First-principles data

When Al diffusion along the Σ7 (21-30)[0001] symmetric tilt grain boundary in hcp Ru is calculated with RPBE (remark: the same calculation in r2SCAN missed its lab check; may depend on the cell's width), the activation energy in the easiest direction minus the bulk value is -2.10 eV and the difference between grain-boundary and bulk activation energies plus segregation energy (lowest-barrier direction) is -2.81 eV.
We ran RPBE on diffusive transport of ruthenium along the Σ3[11̄0](112) symmetric tilt GB in rhodium (fcc) (remark: the same calculation in r2SCAN missed its lab check; not relaxed in its magnetic state) and found that its activation energy in the easiest direction minus the bulk value is -1.23 eV and its difference between grain-boundary and bulk activation energies plus segregation energy (lowest-barrier direction) is -1.25 eV.